Simulation summary

HSE06 on r2SCAN geometries predicts that an O atom (bonded to 1 In, 1 Ga and 2 Zn; 3.82 Å from the defect) at interstitial H (charge -1; as H on metal; nearest metals Ga at 1.6 Å, Zn at 1.8 Å, Zn at 2.5 Å, Ga at 2.6 Å and Zn at 2.7 Å) in amorphous InGaZnO4 (cooled at 3 K/ps) (remark: such values missed their lab check; a learned potential made the glass; usually not the lowest form at this charge) has a quadrupole coupling C_Q of ¹⁷O of 3.10 MHz.